First-principles data

compound  symmetry  case  method  result
Sr$_{2}$Mg$_{2}$HfScPd$_{4}$  C222  -  optPBE-vdW  density of states N(E) averaged over approximately E$_{F}$ ± 0.2 eV 0.596 states/eV per atom
MoPdNi$_{2}$Ge$_{2}$  P4mm  -1% uniaxial deformation along [001]  r2SCAN meta-GGA  density of states N(E) averaged over approximately E$_{F}$ ± 0.2 eV 0.802 states/eV per atom; E$_{strained}$ − E$_{unstrained}$ 0.690 meV atom⁻¹; uniaxial normal stress (compression negative) -1.690 GPa
LaRhSn$_{3}$  I4mm  -  WC  density of states N(E) averaged over approximately E$_{F}$ ± 0.2 eV 0.375 states/eV per atom
InAlAsSb  Pmmn  -  GGA-PBEsol  density of states N(E) averaged over approximately E$_{F}$ ± 0.2 eV 0.364 states/eV per atom
Nb$_{2}$CSe$_{2}$  R$\bar{3}$m  -  rVV10  density of states N(E) averaged over approximately E$_{F}$ ± 0.2 eV 0.233 states/eV per atom; VRH shear modulus G 35.72 GPa; VRH-averaged elastic modulus E 90.76 GPa; elastic stiffness c11 231.0 GPa; elastic stiffness c12 49.16 GPa; elastic stiffness c13 25.19 GPa
Rb$_{2}$NaCaF$_{6}$  Fm$\bar{3}$m  under 6 GPa  optB88-vdW  density of states N(E) averaged over approximately E$_{F}$ ± 0.2 eV 1.879 states/eV per atom
Ti3MoIr2  Cmmm  -  HISS  density of states N(E) averaged over approximately E$_{F}$ ± 0.2 eV 0.116 states/eV per atom
Ti$_{2}$NiAu  P4mm  -  HSE06 hybrid DFT  density of states N(E) averaged over approximately E$_{F}$ ± 0.2 eV 0.480 states/eV per atom; mean magnitude of the group velocity on the Fermi surface 4.251 10⁵ m/s; VRH shear modulus G 66.62 GPa; VRH-averaged elastic modulus E 175.5 GPa; elastic stiffness c11 221.5 GPa; elastic stiffness c12 122.1 GPa
LaPdSn  P-62m  -  WC  density of states N(E) averaged over approximately E$_{F}$ ± 0.2 eV 0.308 states/eV per atom
Hf$_{2}$NiAl$_{3}$  R$\bar{3}$m  -  OFR2  density of states N(E) averaged over approximately E$_{F}$ ± 0.2 eV 0.811 states/eV per atom
Ta3PtN  Pmmm  -  optB86b-vdW  density of states N(E) averaged over approximately E$_{F}$ ± 0.2 eV 0.663 states/eV per atom
Ba$_{2}$AuSi  R3m  -  DFT-LDA  density of states N(E) averaged over approximately E$_{F}$ ± 0.2 eV 0.689 states/eV per atom; mean magnitude of the group velocity on the Fermi surface 3.525 10⁵ m/s